DFT results

(Be, F) co-doped anatase TiO2 (1 Be_Ti + 2 F_O in 16 f.u.), relaxed to zero stress, lowest-energy configuration sampled, SG P1, axes as in ideal anatase, a ≤ b by PBEsol on r²SCAN+rVV10 geometries (remark: not checked against measurements) -> mean Born effective charge Z*aa of O -3.15 e, mean Born effective charge Z*bb of O -3.20 e, mean Born effective charge Z*cc of O -2.70 e, mean Born effective charge Z*aa of F -1.45 e, mean Born effective charge Z*bb of F -1.42 e, mean Born effective charge Z*cc of F -1.84 e